According to r²SCAN+rVV10, SiH2I2 on alpha-cristobalite SiO2(101) bearing 4.9 surface Si-CH3 groups per nm² (coverage 0.61 per nm², intact) has a deformation energy of the surface of 0.03 eV, a deformation energy of the adsorbate of 0.00 eV, an interaction energy of the deformed adsorbate and surface of -0.41 eV, a nonlocal dispersion term of the adsorption energy of -0.30 eV, a zero-point energy change on adsorption of 0.01 eV and a highest harmonic wavenumber of the adsorbate of 2265 cm-1.